Relaxed structures from a DFT study of interstitial O near the interface of amorphous HfO2 on amorphous SiO2

They can include metastable forms and reference structures, such as a clean host or a free molecule. Learned potentials proposed many of the starting structures, and made any amorphous part.

A periodic cell (Hf40O151Si35), relaxed in HSE06:
226
Lattice="11 0 0 0 11 0 0 0 24.3671" pbc="T T T"
O 6.985 3.687 0.059
Si 7.954 2.382 0.178
Hf 8.022 7.361 0.152
Hf 3.308 10.767 0.21
O 1.177 3.26 0.549
O 0.782 8.753 0.57
O 6.995 1.268 0.926
Hf 4.321 7.607 0.884
O 9.269 2.817 1.065
Hf 10.574 4.62 1.134
O 6.233 8.026 1.215
O 1.647 0.259 1.273
O 9.008 8.718 1.406
Hf 10.814 10.422 1.394
O 8.713 5.833 1.496
Hf 7.245 10.088 1.477
O 3.978 0.905 1.859
O 3.457 9.289 1.856
O 8.986 0.149 1.97
Hf 2.216 2.098 2.056
O 0.651 5.852 2.276
O 4.154 3.392 2.525
O 3.443 6.71 2.461
Hf 5.637 1.963 2.692
O 0.138 1.365 2.877
O 5.824 10.803 2.923
O 7.363 3.017 2.973
O 0.187 9.123 2.994
Hf 9.226 1.88 3.093
O 9.813 4.115 3.214
Hf 7.905 4.964 3.218
Hf 1.622 7.622 3.212
O 7.532 9.15 3.308
O 1.49 3.431 3.404
Hf 9.323 8.287 3.413
Hf 3.716 10.458 3.484
O 5.991 5.515 3.632
Hf 4.022 5.102 3.672
O 2.529 1.006 3.904
Hf 0.395 4.971 4.313
O 8.345 6.671 4.333
O 8.179 0.595 4.362
O 10.918 7.089 4.389
O 2.751 8.755 4.443
O 5.347 1.687 4.626
O 2.199 5.971 4.575
Hf 6.661 10.116 4.846
Hf 1.126 1.965 4.998
O 10.007 2.318 5.16
O 4.671 10.171 5.203
O 3.898 3.892 5.318
O 9.295 9.082 5.314
O 7.658 4.428 5.435
O 6.15 8.184 5.452
O 4.492 6.295 5.563
O 0.294 0.16 5.701
Hf 6.561 6.238 5.69
O 1.288 3.871 5.81
O 10.192 5.285 6.009
Hf 9.209 0.333 6.072
Hf 4.124 8.37 6.122
Hf 9.848 7.288 6.207
Hf 4.462 2.206 6.341
O 2.441 1.646 6.614
Hf 9.097 3.614 6.566
Hf 2.767 5.147 6.575
O 7.309 10.654 6.687
O 8.394 1.829 7.148
O 8.071 6.783 7.059
O 0.478 8.03 7.117
Hf 0.828 10.07 7.249
O 2.779 9.698 7.347
O 4.9 0.56 7.528
O 3.182 7.006 7.452
O 5.934 2.88 7.59
O 9.813 10.324 7.769
O 3.446 3.684 7.934
O 5.088 8.742 7.882
O 0.04 3.044 8.019
O 1.276 5.506 8.016
O 5.86 5.764 8.073
Hf 6.782 0.977 8.223
Hf 1.855 2.243 8.508
O 8.835 4.25 8.475
O 0.908 0.461 8.699
Hf 1.696 7.407 8.78
Hf 7.818 6.027 8.948
Hf 4.041 10.326 8.935
Hf 5.142 4.006 9.234
Hf 10.859 4.63 9.235
O 9.824 6.496 9.232
Hf 4.922 7.362 9.322
O 3.354 1.257 9.505
O 8.45 1.121 9.64
O 0.447 8.942 9.561
O 6.11 10.438 9.577
O 3.209 8.476 9.659
Hf 10.11 10.821 9.735
O 6.947 7.594 9.794
O 3.849 5.772 9.933
O 5.995 2.199 10.045
O 6.908 4.614 10.182
O 1.42 3.545 10.282
O 1.109 6.268 10.483
Hf 8.008 2.901 10.579
O 9.085 9.277 10.643
O 9.867 3.708 10.895
Hf 10.428 7.677 10.861
O 4.024 3.626 11.007
Hf 7.068 9.338 10.973
O 10.841 0.936 11.141
O 5.14 8.326 11.296
O 3.926 10.571 11.278
Hf 4.232 1.652 11.38
Hf 2.654 5.065 11.464
O 8.968 6.643 11.833
Hf 0.307 2.635 11.903
Si 4.199 9.292 12.222
O 7.332 10.858 12.157
O 2.404 1.886 12.321
O 7.891 2.392 12.435
O 0.368 7.864 12.549
O 5.46 1.56 12.907
Si 7.017 1.159 13.043
O 1.136 4.362 12.985
O 3.576 5.854 13.043
O 7.271 8.178 12.973
O 2.929 8.701 13.031
Si 8.404 7.014 13.272
O 5.219 9.698 13.452
Si 1.908 1.465 13.835
O 0.376 1.92 13.779
O 2.098 10.907 14.043
O 7.735 5.79 14.074
Si 0.077 7.615 14.1
O 9.781 4.237 14.204
Si 6.196 8.633 14.161
O 9.469 7.714 14.275
Si 0.364 4.614 14.433
Si 4.394 5.996 14.424
Si 2.299 9.37 14.384
O 5.405 7.277 14.466
O 7.448 0.857 14.568
O 5.164 4.589 14.668
O 0.554 6.194 14.673
O 2.836 2.268 14.865
O 0.901 8.75 14.88
Si 8.491 4.736 15.053
O 7.091 9.334 15.307
O 7.417 3.598 15.489
O 3.303 9.23 15.639
O 0.731 3.913 15.841
O 3.516 6.213 15.784
Si 7.665 10.814 15.755
Si 5.85 3.772 15.876
Si 3.435 2.064 16.348
O 4.996 2.456 16.251
O 9.202 10.897 16.278
O 9.046 5.475 16.378
O 3.177 0.559 16.812
O 0.302 1.443 16.847
O 6.791 0.238 17.036
Si 0.907 2.946 17.124
Si 3.32 9.998 17.057
O 5.915 4.668 17.266
Si 4.066 6.285 17.305
O 2.506 2.909 17.37
Si 10.003 0.672 17.461
O 5.335 7.262 17.462
O 4.728 9.78 17.737
O 4.573 4.777 17.797
Si 8.945 5.754 17.962
O 2.267 9.354 18.093
O 9.139 1.835 18.215
Si 6.118 10.368 18.196
O 7.704 6.65 18.334
O 2.901 6.77 18.292
O 0.173 3.455 18.483
O 10.248 6.554 18.488
Si 6.428 7.518 18.628
O 6.957 9.049 18.591
O 10.367 10.614 18.632
O 8.74 4.365 18.742
Si 9.685 3.116 19.055
Si 2.485 8.108 19.111
O 5.919 0.31 19.471
O 1.111 7.812 19.832
Si 10.607 7.283 19.882
O 5.821 7.133 20.077
Si 9.829 10.216 20.111
O 9.721 8.607 20.196
O 3.587 8.466 20.255
O 8.369 10.827 20.398
Si 6.955 0.54 20.669
O 9.622 2.871 20.667
O 7.135 2.122 20.821
O 10.453 6.207 21.089
Si 4.655 7.581 21.101
O 10.838 10.855 21.209
Si 8.312 2.868 21.628
O 3.861 6.3 21.684
O 7.781 4.341 22.008
O 6.286 10.944 21.998
O 5.373 8.477 22.268
Si 0.398 0.331 22.639
O 0.974 1.864 22.573
O 5.169 4.259 22.637
O 1.004 7.511 22.648
Si 10.636 6.59 22.656
O 2.565 4.113 22.766
Si 3.835 5.158 22.85
O 1.702 10.288 22.948
O 8.505 2.061 23.038
Si 6.116 9.72 23.002
Si 6.652 4.641 23.141
O 9.394 7.453 23.146
Si 1.945 2.801 23.495
O 6.749 6.162 23.584
Si 1.563 8.694 23.555
O 10.744 5.337 23.684
O 3.16 8.632 23.849
O 7.487 9.34 23.774
O 10.44 0.064 23.878
O 3.074 1.801 24.091
O 3.895 5.934 24.256
O 5.257 10.268 24.279

A periodic cell (Hf40O151Si35, charge -1, net moment 1 μB), relaxed in HSE06:
226
Lattice="11 0 0 0 11 0 0 0 24.3671" pbc="T T T"
O 6.974 3.673 0.067
Hf 8.027 7.351 0.145
Si 7.944 2.37 0.188
Hf 3.309 10.755 0.213
O 1.175 3.25 0.552
O 0.783 8.748 0.573
O 6.984 1.26 0.943
Hf 4.325 7.598 0.882
O 9.261 2.812 1.071
Hf 10.567 4.618 1.127
O 6.235 8.009 1.219
O 1.651 0.248 1.277
O 9.008 8.71 1.406
Hf 10.812 10.421 1.395
O 8.714 5.827 1.502
Hf 7.239 10.075 1.479
O 3.979 0.898 1.865
O 3.46 9.283 1.861
O 8.979 0.142 1.969
Hf 2.212 2.088 2.059
O 0.651 5.843 2.268
O 4.155 3.39 2.53
O 3.446 6.705 2.459
Hf 5.635 1.959 2.7
O 0.132 1.348 2.865
O 5.823 10.795 2.931
O 7.361 3.014 2.985
O 0.188 9.122 2.994
Hf 9.225 1.874 3.097
O 9.814 4.107 3.215
Hf 7.908 4.963 3.236
Hf 1.625 7.621 3.207
O 7.529 9.141 3.308
O 1.484 3.415 3.408
Hf 9.324 8.285 3.411
Hf 3.718 10.452 3.489
O 5.995 5.511 3.647
Hf 4.028 5.102 3.678
O 2.523 0.995 3.908
Hf 0.397 4.966 4.307
O 8.353 6.672 4.339
O 8.18 0.589 4.364
O 10.923 7.089 4.38
O 2.753 8.75 4.441
O 5.336 1.686 4.63
O 2.2 5.967 4.567
Hf 6.665 10.105 4.853
Hf 1.129 1.958 5.012
O 10.012 2.309 5.16
O 4.674 10.166 5.207
O 3.891 3.892 5.318
O 9.294 9.085 5.311
O 7.672 4.433 5.447
O 6.153 8.175 5.461
O 4.49 6.291 5.57
O 0.298 0.154 5.72
Hf 6.561 6.23 5.72
O 1.285 3.872 5.809
O 10.199 5.289 6.001
Hf 9.21 0.331 6.079
Hf 4.122 8.369 6.132
Hf 9.854 7.289 6.202
Hf 4.457 2.21 6.349
O 2.437 1.655 6.623
Hf 9.119 3.613 6.581
Hf 2.758 5.15 6.579
O 7.308 10.656 6.69
O 8.391 1.834 7.145
O 8.085 6.796 7.065
O 0.473 8.029 7.121
Hf 0.823 10.066 7.279
O 3.155 7.016 7.433
O 2.778 9.711 7.352
O 4.902 0.566 7.529
O 5.93 2.892 7.582
O 9.804 10.332 7.781
O 3.444 3.693 7.933
O 5.085 8.74 7.887
O 0.027 3.057 8.009
O 1.273 5.504 8.024
O 5.872 5.783 8.058
Hf 6.78 0.99 8.231
Hf 1.846 2.255 8.525
O 8.833 4.268 8.473
O 0.897 0.478 8.711
Hf 1.697 7.405 8.794
Hf 4.048 10.334 8.944
Hf 7.827 6.048 8.958
Hf 5.14 4.018 9.235
Hf 10.853 4.636 9.25
O 9.829 6.503 9.257
Hf 4.935 7.374 9.344
O 3.35 1.268 9.497
O 8.452 1.143 9.639
O 0.457 8.948 9.554
O 6.114 10.45 9.577
O 3.214 8.477 9.657
O 6.963 7.616 9.798
Hf 10.101 10.847 9.75
O 3.853 5.783 9.928
O 5.996 2.217 10.031
O 6.902 4.638 10.18
O 1.405 3.542 10.282
O 1.115 6.274 10.494
Hf 7.994 2.919 10.593
O 9.099 9.294 10.657
O 9.856 3.722 10.895
Hf 10.442 7.691 10.89
O 4.018 3.633 10.989
Hf 7.084 9.365 11.002
O 10.838 0.956 11.151
O 5.152 8.345 11.284
O 3.912 10.579 11.254
Hf 4.206 1.664 11.392
Hf 2.655 5.071 11.491
Hf 0.29 2.657 11.935
O 8.992 6.674 11.865
O 7.353 10.918 12.132
Si 4.212 9.311 12.211
O 2.395 1.921 12.34
O 7.882 2.43 12.442
O 0.399 7.877 12.564
O 5.452 1.571 12.882
O 1.101 4.379 12.997
O 3.601 5.839 13.026
O 7.303 8.234 12.965
O 2.959 8.701 13.023
Si 7.012 1.197 13.057
Si 8.424 7.057 13.308
O 5.255 9.759 13.399
O 0.367 1.925 13.792
Si 1.9 1.465 13.856
O 2.054 10.892 13.966
O 7.758 5.858 14.117
Si 0.089 7.631 14.12
Si 6.204 8.681 14.14
O 9.73 4.218 14.21
O 9.488 7.807 14.277
Si 4.381 6.059 14.44
O 5.392 7.346 14.384
Si 2.322 9.379 14.37
Si 0.3 4.61 14.454
O 7.443 0.854 14.564
O 0.494 6.191 14.684
O 5.188 4.739 14.832
O 2.833 2.219 14.902
O 0.953 8.732 14.903
Si 8.399 4.687 15.072
O 7.081 9.357 15.308
O 7.282 3.603 15.402
O 3.358 9.322 15.593
O 3.424 6.461 15.697
O 0.713 3.909 15.85
Si 7.645 10.837 15.77
Si 5.723 3.948 16.216
O 5.01 2.452 16.285
O 9.179 10.918 16.295
Si 3.468 2.07 16.39
O 9.042 5.39 16.402
O 0.281 1.443 16.836
O 3.181 0.564 16.881
O 6.77 0.224 17.058
Si 0.909 2.936 17.13
Si 3.326 9.999 17.055
Si 4.049 6.216 17.192
O 4.491 4.696 17.256
O 2.491 2.886 17.392
O 5.364 7.159 17.442
Si 9.988 0.693 17.471
O 6.675 4.319 17.504
O 4.718 9.729 17.751
Si 8.944 5.719 17.972
O 2.266 9.284 18.041
O 9.143 1.855 18.247
Si 6.104 10.332 18.204
O 2.965 6.703 18.292
O 10.272 6.551 18.442
O 7.765 6.68 18.39
O 0.213 3.413 18.52
Si 6.426 7.467 18.61
O 6.936 9.013 18.593
O 10.363 10.624 18.634
O 8.859 4.415 18.905
Si 9.729 3.107 19.107
Si 2.514 8.045 19.066
O 5.91 0.267 19.489
Si 10.632 7.256 19.84
O 1.146 7.758 19.811
O 5.821 7.095 20.074
Si 9.837 10.198 20.105
O 3.591 8.446 20.232
O 9.765 8.591 20.184
O 8.37 10.785 20.414
Si 6.959 0.511 20.668
O 9.655 2.8 20.717
O 7.146 2.092 20.827
O 10.464 6.198 21.072
Si 4.656 7.564 21.078
O 10.842 10.842 21.212
Si 8.323 2.829 21.639
O 3.857 6.294 21.691
O 7.798 4.306 22.022
O 6.29 10.936 22.013
O 5.368 8.463 22.259
Si 0.402 0.323 22.635
O 0.984 1.854 22.576
O 5.175 4.25 22.632
Si 10.636 6.581 22.634
O 1.004 7.504 22.65
O 2.572 4.105 22.776
Si 3.842 5.152 22.848
Si 6.112 9.7 22.997
O 1.707 10.281 22.954
O 8.492 2.027 23.059
Si 6.66 4.622 23.138
O 9.395 7.442 23.139
Si 1.949 2.793 23.499
O 6.763 6.143 23.582
Si 1.561 8.685 23.555
O 10.74 5.333 23.678
O 7.482 9.322 23.776
O 10.448 0.06 23.88
O 3.158 8.622 23.855
O 3.077 1.793 24.101
O 3.909 5.922 24.26
O 5.256 10.244 24.284

A periodic cell (Hf40O151Si35, charge -2), relaxed in HSE06:
226
Lattice="11 0 0 0 11 0 0 0 24.3671" pbc="T T T"
O 6.951 3.654 0.091
Hf 8.014 7.343 0.126
Si 7.944 2.368 0.209
Hf 3.258 10.709 0.232
O 1.133 3.219 0.543
O 0.712 8.674 0.479
Hf 4.316 7.564 0.876
O 6.988 1.242 0.954
O 9.254 2.818 1.099
Hf 10.565 4.634 1.11
O 6.217 8.017 1.234
O 1.576 0.2 1.288
Hf 10.761 10.309 1.296
O 9.002 8.708 1.387
O 8.711 5.825 1.504
Hf 7.23 10.064 1.476
O 3.942 0.868 1.88
O 3.414 9.246 1.875
O 9.005 0.133 1.957
Hf 2.16 2.044 2.065
O 0.66 5.838 2.265
O 4.202 3.384 2.527
O 3.46 6.68 2.466
Hf 5.636 1.944 2.697
O 0.171 1.434 2.938
O 0.201 9.079 2.947
O 5.818 10.771 2.923
O 7.367 2.994 3.006
Hf 9.245 1.867 3.103
O 9.829 4.105 3.227
Hf 7.918 4.947 3.245
Hf 1.654 7.607 3.221
O 7.55 9.142 3.307
O 1.559 3.441 3.414
Hf 9.336 8.269 3.414
Hf 3.717 10.434 3.5
Hf 4.04 5.071 3.682
O 6.008 5.496 3.661
O 2.525 0.969 3.928
Hf 0.416 4.96 4.303
O 8.368 6.661 4.336
O 8.205 0.574 4.366
O 10.944 7.081 4.386
O 2.762 8.739 4.463
O 5.344 1.662 4.63
O 2.218 5.962 4.576
Hf 6.679 10.103 4.857
Hf 1.135 1.956 5.02
O 10.019 2.306 5.189
O 4.688 10.156 5.213
O 3.909 3.879 5.327
O 9.32 9.072 5.305
O 7.693 4.43 5.463
O 6.175 8.17 5.467
O 4.512 6.282 5.584
O 0.312 0.15 5.744
Hf 6.577 6.221 5.737
O 1.296 3.867 5.813
O 10.22 5.285 6.006
Hf 9.225 0.332 6.094
Hf 4.145 8.361 6.146
Hf 9.882 7.282 6.209
Hf 4.468 2.195 6.354
O 2.452 1.653 6.636
Hf 9.143 3.615 6.602
Hf 2.773 5.143 6.584
O 7.322 10.655 6.69
O 8.112 6.797 7.072
O 0.497 8.027 7.122
O 8.402 1.836 7.156
Hf 0.838 10.063 7.311
O 3.159 7.015 7.421
O 2.796 9.712 7.372
O 4.922 0.559 7.54
O 5.944 2.89 7.576
O 9.816 10.337 7.799
O 3.465 3.689 7.939
O 5.105 8.728 7.9
O 0.048 3.061 8.025
O 1.3 5.493 8.035
O 5.909 5.789 8.058
Hf 6.794 0.998 8.247
Hf 1.87 2.259 8.546
O 8.855 4.265 8.501
O 0.909 0.49 8.732
Hf 1.724 7.397 8.797
Hf 7.864 6.063 8.972
Hf 4.072 10.329 8.964
Hf 5.168 4.026 9.234
O 9.871 6.511 9.246
Hf 10.883 4.634 9.277
Hf 4.966 7.375 9.375
O 3.373 1.26 9.51
O 0.498 8.955 9.538
O 8.486 1.164 9.643
O 6.135 10.453 9.586
O 3.24 8.468 9.667
O 6.994 7.627 9.807
Hf 10.119 10.878 9.773
O 3.882 5.779 9.918
O 6.035 2.226 10.021
O 6.924 4.656 10.188
O 1.431 3.527 10.301
O 1.146 6.271 10.501
Hf 8.033 2.945 10.594
O 9.136 9.306 10.658
O 9.897 3.722 10.914
Hf 10.489 7.707 10.893
O 4.053 3.633 10.98
Hf 7.12 9.372 11.022
O 10.872 0.96 11.188
O 5.175 8.355 11.301
O 3.933 10.58 11.276
Hf 4.238 1.668 11.405
Hf 2.683 5.061 11.508
O 9.039 6.681 11.833
Hf 0.324 2.658 11.998
O 7.402 10.95 12.101
Si 4.255 9.327 12.249
O 2.462 1.948 12.386
O 7.927 2.445 12.436
O 0.452 7.904 12.559
O 5.499 1.58 12.875
O 7.361 8.237 12.943
O 1.159 4.387 13.002
O 3.651 5.845 13.003
Si 7.059 1.213 13.055
O 3.027 8.732 13.103
Si 8.474 7.042 13.289
O 5.337 9.787 13.394
O 0.461 1.931 13.847
Si 2.009 1.513 13.928
O 7.801 5.828 14.05
O 2.16 10.936 14.038
O 9.778 4.197 14.123
Si 0.139 7.648 14.12
Si 6.268 8.683 14.129
O 9.534 7.806 14.249
O 5.425 7.371 14.334
Si 4.416 6.085 14.432
O 7.504 0.823 14.538
Si 0.32 4.62 14.461
Si 2.385 9.415 14.452
O 0.54 6.2 14.664
O 5.239 4.8 14.859
O 0.99 8.759 14.907
O 2.96 2.278 14.953
Si 8.417 4.625 15.015
O 7.282 3.547 15.289
O 7.152 9.33 15.297
O 3.427 6.534 15.64
O 3.378 9.377 15.711
O 0.728 3.892 15.838
Si 7.648 10.828 15.771
Si 5.85 4.121 16.295
O 9.09 5.296 16.331
O 9.157 10.921 16.341
Si 3.561 2.188 16.479
O 5.103 2.604 16.463
O 3.29 0.654 16.938
O 0.291 1.435 16.882
O 6.649 0.211 16.963
Si 0.893 2.955 17.154
Si 4.054 6.311 17.15
Si 3.305 10.086 17.166
O 4.492 4.803 17.252
O 6.894 4.825 17.319
O 2.475 2.934 17.434
O 5.351 7.295 17.357
Si 10.008 0.655 17.515
Si 8.414 5.453 17.851
O 4.63 9.784 17.981
O 2.174 9.39 18.091
O 2.965 6.821 18.231
Si 6.078 10.385 18.207
O 9.159 1.768 18.334
O 9.965 6.281 18.403
O 0.145 3.439 18.512
O 7.687 6.725 18.572
Si 6.361 7.547 18.588
O 6.935 9.081 18.56
O 10.369 10.53 18.624
O 8.631 4.243 18.95
Si 2.347 8.065 19.041
Si 9.682 3.095 19.131
O 6 0.379 19.457
O 0.933 7.623 19.577
Si 10.413 7.079 19.681
O 5.613 7.248 20.006
O 9.658 8.488 20.138
Si 9.824 10.081 20.082
O 3.296 8.429 20.344
O 8.406 10.762 20.462
Si 7.008 0.513 20.68
O 9.698 2.806 20.763
O 7.183 2.088 20.898
O 10.382 6.126 21.042
Si 4.485 7.602 21.071
O 10.877 10.716 21.174
Si 8.365 2.845 21.672
O 3.808 6.266 21.704
O 6.271 10.902 21.979
O 7.812 4.311 22.073
O 5.253 8.471 22.26
O 0.98 7.486 22.549
Si 0.4 0.267 22.578
O 0.979 1.803 22.552
O 5.166 4.234 22.635
Si 10.604 6.562 22.565
O 2.564 4.056 22.787
Si 3.823 5.122 22.85
O 1.715 10.249 22.946
Si 6.052 9.685 22.975
O 8.528 2.04 23.098
O 9.375 7.423 23.125
Si 6.645 4.606 23.158
Si 1.917 2.751 23.498
Si 1.541 8.635 23.49
O 6.724 6.127 23.62
O 10.74 5.348 23.668
O 10.424 0.01 23.811
O 7.423 9.295 23.764
O 3.117 8.568 23.874
O 3.027 1.752 24.134
O 3.891 5.884 24.27
O 5.207 10.249 24.265

A periodic cell (Hf40O151Si35, charge +1, net moment 1 μB), relaxed in HSE06:
226
Lattice="11 0 0 0 11 0 0 0 24.3671" pbc="T T T"
O 6.973 3.668 0.068
Hf 7.996 7.361 0.13
Si 7.951 2.369 0.169
Hf 3.261 10.751 0.228
O 0.75 8.699 0.514
O 1.153 3.264 0.605
O 7.004 1.248 0.929
Hf 4.301 7.593 0.891
O 9.263 2.81 1.064
Hf 10.525 4.632 1.105
O 6.209 8.03 1.224
O 1.576 0.252 1.287
Hf 10.777 10.325 1.309
O 9.006 8.711 1.397
O 8.692 5.821 1.48
Hf 7.242 10.087 1.476
O 3.938 0.882 1.886
O 3.399 9.265 1.878
O 9.018 0.139 1.976
Hf 2.186 2.079 2.092
O 0.622 5.826 2.298
O 4.128 3.375 2.523
O 3.418 6.695 2.481
Hf 5.621 1.956 2.683
O 5.819 10.802 2.925
O 0.173 1.478 2.964
O 7.356 2.995 2.979
O 0.192 9.101 2.971
Hf 9.223 1.874 3.093
O 9.796 4.104 3.213
Hf 7.872 4.954 3.204
Hf 1.642 7.638 3.247
O 7.535 9.15 3.303
Hf 9.319 8.281 3.416
Hf 3.721 10.44 3.494
O 1.581 3.454 3.578
O 5.958 5.488 3.64
Hf 3.986 5.075 3.672
O 2.502 0.947 3.92
Hf 0.347 5 4.272
O 8.336 6.655 4.304
O 8.187 0.586 4.37
O 10.917 7.101 4.401
O 2.761 8.751 4.48
O 5.317 1.708 4.615
O 2.179 5.958 4.625
Hf 6.674 10.113 4.847
Hf 1.079 1.855 5.004
O 9.999 2.304 5.189
O 4.685 10.185 5.218
O 3.866 3.911 5.348
O 9.275 9.059 5.325
O 7.651 4.429 5.422
O 6.162 8.188 5.463
O 4.486 6.32 5.579
O 0.273 0.095 5.713
Hf 6.566 6.236 5.692
O 1.287 3.848 5.839
O 10.216 5.268 5.991
Hf 9.191 0.324 6.102
Hf 9.87 7.292 6.224
Hf 4.154 8.404 6.153
Hf 4.457 2.208 6.347
O 2.437 1.642 6.612
Hf 9.079 3.615 6.563
Hf 2.856 5.232 6.618
O 7.297 10.666 6.693
O 8.088 6.766 7.044
O 0.502 8.038 7.117
O 8.4 1.834 7.174
Hf 0.817 10.071 7.314
O 2.771 9.7 7.393
O 4.896 0.577 7.543
O 3.272 7.03 7.53
O 5.936 2.893 7.586
O 0.119 3.149 7.844
O 9.793 10.316 7.795
O 3.456 3.705 7.94
O 5.113 8.784 7.903
O 1.304 5.556 7.962
O 5.878 5.772 8.06
Hf 6.774 0.997 8.241
Hf 1.883 2.255 8.519
O 8.87 4.265 8.468
O 0.851 0.532 8.709
Hf 1.72 7.44 8.796
Hf 7.831 6.043 8.949
Hf 4.063 10.336 8.97
Hf 5.154 4.017 9.246
Hf 10.882 4.666 9.2
O 9.85 6.523 9.19
Hf 4.934 7.374 9.324
O 3.355 1.266 9.51
O 0.468 8.971 9.545
O 6.126 10.465 9.596
O 8.454 1.152 9.652
O 3.225 8.492 9.691
O 6.964 7.615 9.774
Hf 10.083 10.856 9.765
O 3.877 5.778 9.946
O 6.001 2.22 10.047
O 1.411 3.542 10.234
O 6.923 4.632 10.178
O 1.115 6.262 10.444
Hf 8.018 2.924 10.601
O 9.095 9.287 10.654
Hf 10.429 7.691 10.846
O 9.888 3.724 10.855
O 4.021 3.633 11.01
Hf 7.075 9.345 10.994
O 10.828 0.943 11.178
O 5.156 8.335 11.29
O 3.945 10.583 11.28
Hf 4.235 1.662 11.4
Hf 2.672 5.079 11.481
O 8.958 6.649 11.781
Hf 0.313 2.653 11.904
Si 4.211 9.295 12.222
O 7.357 10.876 12.157
O 2.4 1.902 12.313
O 7.906 2.41 12.449
O 0.389 7.819 12.521
O 5.477 1.571 12.905
O 1.151 4.379 12.971
O 3.594 5.868 13.041
O 7.278 8.176 12.961
O 2.932 8.711 13.015
Si 7.035 1.17 13.054
Si 8.405 7 13.236
O 5.237 9.696 13.444
Si 1.909 1.477 13.835
O 0.382 1.95 13.778
O 7.739 5.768 14.024
O 2.094 10.916 14.016
Si 0.088 7.602 14.079
O 9.798 4.248 14.189
O 9.479 7.691 14.232
Si 6.213 8.632 14.163
Si 0.38 4.617 14.435
Si 4.41 5.997 14.432
Si 2.293 9.38 14.366
O 5.425 7.277 14.471
O 7.448 0.861 14.577
O 5.171 4.583 14.658
O 0.578 6.196 14.675
O 0.888 8.763 14.84
O 2.851 2.271 14.856
Si 8.495 4.737 15.031
O 7.116 9.334 15.299
O 7.426 3.596 15.471
O 3.292 9.231 15.618
O 0.743 3.915 15.839
O 3.528 6.21 15.784
Si 7.692 10.812 15.757
Si 5.86 3.764 15.867
O 5.011 2.444 16.24
O 9.237 10.903 16.246
Si 3.447 2.061 16.343
O 9.03 5.498 16.351
O 3.172 0.556 16.797
O 0.325 1.445 16.841
Si 3.33 9.995 17.039
O 6.847 0.223 17.058
Si 0.924 2.948 17.125
O 5.922 4.665 17.253
Si 4.063 6.268 17.313
Si 10.022 0.673 17.444
O 2.524 2.912 17.363
O 5.321 7.255 17.491
O 4.756 9.786 17.68
O 4.58 4.758 17.79
Si 8.94 5.758 17.941
O 2.294 9.34 18.085
O 9.157 1.833 18.202
Si 6.132 10.356 18.197
O 7.695 6.636 18.34
O 2.888 6.742 18.293
O 0.19 3.453 18.485
O 10.242 6.567 18.459
O 6.945 9.032 18.624
O 10.365 10.603 18.611
O 8.753 4.362 18.711
Si 6.422 7.501 18.65
Si 9.694 3.117 19.041
Si 2.485 8.091 19.101
O 5.91 0.298 19.47
O 1.102 7.816 19.815
Si 10.598 7.288 19.856
O 5.823 7.104 20.103
Si 9.827 10.219 20.091
O 9.716 8.611 20.19
O 3.585 8.44 20.252
O 8.372 10.835 20.396
Si 6.949 0.534 20.663
O 9.611 2.878 20.657
O 7.121 2.117 20.822
O 10.427 6.206 21.061
Si 4.648 7.561 21.11
O 10.855 10.867 21.174
Si 8.303 2.866 21.617
O 3.848 6.289 21.711
O 7.765 4.334 22.015
O 6.282 10.938 21.998
O 5.354 8.468 22.281
Si 0.386 0.325 22.615
O 0.952 1.862 22.613
Si 10.621 6.583 22.624
O 0.999 7.494 22.601
O 5.148 4.239 22.657
O 2.544 4.105 22.809
Si 3.82 5.145 22.871
O 1.694 10.281 22.946
O 8.505 2.059 23.032
Si 6.083 9.723 23.003
Si 6.635 4.622 23.146
O 9.384 7.441 23.144
Si 1.917 2.8 23.539
Si 1.557 8.67 23.512
O 6.729 6.144 23.597
O 10.736 5.331 23.661
O 10.402 0.019 23.828
O 7.454 9.342 23.788
O 3.143 8.618 23.856
O 3.035 1.798 24.154
O 3.887 5.92 24.282
O 5.212 10.277 24.274
